formula; case; method; remark; adsorption energy (negative if bound) [eV]
RuCp2 adsorbed on α-cristobalite SiO2(101) with 4.9 Si-CH3 per nm²; coverage 0.61 per nm², intact; rev-vdW-DF2//r2SCAN+rVV10; not checked against measurements; -0.47